{"compound": "CH3C(CH3)N adsorbate on Mo(111)", "method": "rev-vdW-DF2", "shortest C-Mo distance (adsorbate C, surface Mo) [Å]": 2.26, "shortest N-Mo distance (adsorbate N, surface Mo) [Å]": 2.08, "r_max(C–C), adsorbate-internal bonds [Å]": 1.52, "d_C–N of the adsorbed species [Å]": 1.41}